Simulation summary

* dissociation of adsorbed CH₃C(CH₂)N into CH₂C(CH₂)N* and H* on Al-terminated NiAl(100): r2SCAN+rVV10//rev-vdW-DF2 (remark: not checked against measurements) reaction energy (each species adsorbed separately) -1.03 eV
* adsorbed Rh monomer at a type-B step (triangular microfacet) on Au(111): r2SCAN+rVV10 (remark: the adatom is metastable, as it's lower once it enters or rearranges the surface; functionals disagree on its spin) energy at the step's foot relative to the terrace -0.916 eV